CaMgVI₆ in P312, No. 149, +2% biaxial strain in the (0001) plane / r2SCAN+D3(BJ) / atomic volume 36.8 Å³/atom